{"formula": "Hf₂GeO₆", "sg": "P-3m1", "xc": "DFT-PBE", "hole eff. mass (directional harmonic avg.) [m_0]": 1.021}
{"formula": "BaPbZr2O6", "sg": "Pmm2", "xc": "PW91", "remark": "doubtful", "hole eff. mass (directional harmonic avg.) [m_0]": 1.652}
{"formula": "K₂Zn₆O₇", "sg": "P4₂/mnm", "case": "under biaxial strain of -2.4% in the (001) plane, other dimensions fixed", "xc": "DFT-PBEsol", "remark": "doubtful", "hole eff. mass (directional harmonic avg.) [m_0]": 1.125}
{"formula": "B2 CsAu", "case": "under 4 GPa pressure", "xc": "DFT-PBEsol", "hole eff. mass (directional harmonic avg.) [m_0]": 0.061}
{"formula": "SrSnBr2I2", "sg": "R3m", "xc": "DFT (LDA)", "hole eff. mass (directional harmonic avg.) [m_0]": 1.868}
{"formula": "Al2PAs", "sg": "P213", "xc": "DFT-PBEsol", "hole eff. mass (directional harmonic avg.) [m_0]": 0.193}
{"formula": "Sb₃ScSe₂Te₄", "case": "sheet", "xc": "DFT-PBE", "hole eff. mass (directional harmonic avg.) [m_0]": 0.860}
{"formula": "Cs₂FCl", "sg": "R-3m", "xc": "PBE+D3", "remark": "doubtful", "hole eff. mass (directional harmonic avg.) [m_0]": 2.834}
{"formula": "SnSi₂O₆", "sg": "C2", "case": "(001)-plane biaxial strain: -2.4%", "xc": "vdW-DF-cx", "hole eff. mass (directional harmonic avg.) [m_0]": 3.106, "strain energy [meV per atom]": 3.776, "direction-averaged in-plane stress σ_ip (positive for tension) [GPa]": -1.870}
{"formula": "ZrSi₂O₆", "sg": "C222", "xc": "DFT-PBE", "remark": "doubtful", "hole eff. mass (directional harmonic avg.) [m_0]": 2.012}
{"formula": "Al₂Sn₂O₇", "sg": "C2/m", "xc": "DFT (r2SCAN)", "remark": "doubtful", "hole eff. mass (directional harmonic avg.) [m_0]": 1.825}
{"formula": "wurtzite MgSe", "sg": "P63mc", "xc": "WC", "hole eff. mass (directional harmonic avg.) [m_0]": 0.522}
{"formula": "alumotantite (AlTaO₄)", "case": "(001)-plane biaxial strain: +0.5%", "xc": "DFT-PBEsol", "hole eff. mass (directional harmonic avg.) [m_0]": 1.465, "strain energy [meV per atom]": 0.567, "direction-averaged in-plane stress σ_ip (positive for tension) [GPa]": 2.123}
{"formula": "α-BiB3O6", "sg": "C2", "case": "+0.75% biaxial strain in the (100) plane", "xc": "DFT-PBEsol", "hole eff. mass (directional harmonic avg.) [m_0]": 1.619}
{"formula": "Cs₂TaNbO₆", "sg": "Pmm2", "case": "(001)-plane biaxial strain: -2.4%", "xc": "DFT (r2SCAN)", "remark": "doubtful", "hole eff. mass (directional harmonic avg.) [m_0]": 1.536}
{"formula": "ZrO₂", "sg": "P4₂/nmc", "case": "(100)-plane biaxial strain: -4.5%", "xc": "mBJ", "hole eff. mass (directional harmonic avg.) [m_0]": 1.436}